Calculations on Ta7Mo intermetallic [P4/mmm] with SevenNet-0 (machine-learned potential) yield an elastic constant C44 of 12.61 GPa, a Poisson's ratio (Hill average) of 0.459, a longitudinal speed of sound in a polycrystal of 3.798 km/s, a transverse speed of sound in a polycrystal of 1.043 km/s and an elastic Debye temperature of 135.4 K.

Calculations on Nb3Mo13 intermetallic [Amm2] with HSE06 yield a formation energy of -0.1 eV/atom.

With SCAN+rVV10, we obtain for Ag2CdSnSe4 [Ama2] (remark: doubtful: it includes the strain energy of another functional's geometry) an energy relative to the I-42m order of 82.32 meV/atom.

With MACE-MPA-0 (machine-learned potential), we obtain for Ti3Co2Cu2 [I4/mmm] a shear modulus (Hill average) of 58.13 GPa, a Young's modulus (Hill average) of 154.9 GPa, an elastic constant C11 of 209.0 GPa, an elastic constant C12 of 145.2 GPa, an elastic constant C13 of 128.1 GPa and an elastic constant C33 of 175.8 GPa.

Calculations on Sc5Co intermetallic [C2/m] with r2SCAN yield a shortest distance from Co to its first shell of neighbours of 2.614 Å and a longest distance from Co to its first shell of neighbours of 2.808 Å.

With HSE06, we obtain for TaCoIrAl5 [P1] (remark: doubtful: it includes the strain energy of another functional's geometry) a formation energy of -0.4 eV/atom.

Calculations on Li4HF3 [Pm-3m] (uniaxial strain ε = +0.75% along [111]) with PET-MAD-S 1.6+D3(BJ) (machine-learned potential) yield an energy relative to the unstrained cell of 0.204 meV/atom and a uniaxial stress, positive in tension of 1.093 GPa.

Calculations on Be2F3I [Cm] (uniaxial strain ε = +1% along [010]) with HSE06+D3 yield a longest distance from Be to its first shell of neighbours of 1.570 Å and a mean transverse strain of -0.237 %.

With PBEsol, we obtain for NpPd2Si2 [I4/mmm] (+2.4% biaxial strain in the (110) plane) (remark: not the ground state) a strain normal to the (110) plane of -2.679 %.

With SevenNet-0 (machine-learned potential), we obtain for the cadmium iridium fluoride CdIrF6 [R-3] a shear modulus (Hill average) of 12.18 GPa, a Young's modulus (Hill average) of 29.31 GPa, an elastic constant C11 of 26.72 GPa, an elastic constant C12 of 2.12 GPa, an elastic constant C13 of 16.13 GPa and an elastic constant C33 of 44.78 GPa.

Calculations on TaMo8 intermetallic [I4/mmm] (biaxially strained by +1.5% in the (100) plane, cell otherwise fixed) with r2SCAN yield a density of states within about 0.2 eV of the Fermi level of 0.526 states/eV per atom, an energy relative to the unstrained cell of 12.97 meV/atom and a mean in-plane stress, positive in tension of 8.826 GPa.

Calculations on SnSb2O6 [C2/c] with LDA yield a formation energy of -1.7 eV/atom.

Calculations on TiTaFeNi intermetallic [F-43m] with r2SCAN+rVV10 (remark: doubtful) yield a formation energy of -0.2 eV/atom.

Calculations on CuAu3Ag2In4Sn2 [Pmm2] with PBEsol yield a calculated band gap of 0.0 eV.

Calculations on the hafnium scandium copper silicide HfScCu2Si2 [P21/m] (biaxial ε_∥ = +2.4%, (100) plane) with PBEsol yield a density of states within about 0.4 eV of the Fermi level of 0.454 states/eV per atom, an energy relative to the unstrained cell of 15.10 meV/atom and a mean in-plane stress, positive in tension of 6.502 GPa.

Calculations on Pb4SnSTe4 [I4/mmm] with EV93 yield a hole mass (harmonic mean over directions) of 0.121 m_e.

Calculations on AgCu4Sn intermetallic [F-43m] with SevenNet-l3i5 (machine-learned potential) yield a shear modulus (Hill average) of 25.11 GPa, a Young's modulus (Hill average) of 70.22 GPa, an elastic constant C11 of 137.2 GPa, an elastic constant C12 of 103.8 GPa, an elastic constant C44 of 33.01 GPa and a Poisson's ratio (Hill average) of 0.398.

With HSE06, we obtain for Fe2Mn intermetallic [C2/m] (uniaxial strain ε = +1.5% along [010]) a magnetic moment of 0.0 μB/atom.

Calculations on the nickel bismuth oxide NiBiO4 [I41md] with MACE-MPA-0 (machine-learned potential) yield a bulk modulus of 102 GPa.

With PBEsol, we obtain for PdFeCo6 intermetallic [Cmmm] a longitudinal speed of sound in a polycrystal of 6.098 km/s, a transverse speed of sound in a polycrystal of 3.199 km/s and an elastic Debye temperature of 477.2 K.

Calculations on CuInSiTe4 [I-4] with PBEsol yield a formation energy of -0.1 eV/atom.

Calculations on PbMn2S6 [P-31m] with PBEsol (remark: not the ground state) yield a transverse speed of sound in a polycrystal of 2.120 km/s and an elastic Debye temperature of 264.2 K.

With r2SCAN, we obtain for Li2MgSiS4 [I-4] (biaxial ε_∥ = +2%, (001) plane) (remark: doubtful) a hole mass (harmonic mean over directions) of 1.286 m_e.

Calculations on FeSnPb [Ima2] (spins ferromagnetic) with rMS-RPBEl (remark: doubtful: it includes the strain energy of another functional's geometry) yield a formation energy of 0.1 eV/atom.